Within r2SCAN shifted to the HSE06 gap with spin–orbit coupling, Ba5BiSbO2 (P4/mmm) is found to have a real part of the refractive index at 589 nm with the electric field perpendicular to c of 3.00 and a refractive index at 589 nm for light polarized along c of 3.06.
Within r²SCAN, Mg₂Ag₉Ga (P4/mmm) is found to have an enthalpy of formation of -0.1 eV/atom.